Calculated properties

double perovskite ScNaCs₂Cl₆ (Fm3̄m, cubic)
functional: r²SCAN+rVV10
mean atomic volume: 28.2 Å³/atom

monoclinic Zn₂AgSr₈ (Cm, monoclinic)
functional: r2SCAN
mean atomic volume: 43.1 Å³/atom